{"formula": "Ca4FeO5", "sg": "I4/m", "case": "(001) surface, 9.4 Å film", "xc": "r2SCAN meta-GGA", "E_surf [J/m^2]": 0.7}
{"formula": "In2Rh (101)", "sg": "I4/mcm", "case": "4.3 Å thin film", "xc": "GGA-PBEsol", "remark": "doubtful: the cells may differ in a second way, such as a distortion that only some of them made, so their differences needn't come from the stated change", "E_surf [J/m^2]": 1.0}